Simulation summary

Calculations on rhombohedral BaHfS3 (barium hafnium sulfide) in R-3, No. 148 with HSE06 yield a length of lattice vector a of 6.825 Å, a c-axis length of 19.86 Å, a mass density of 5.123 g/cm^3 and a ⟨d_NN⟩ of 2.641 Å.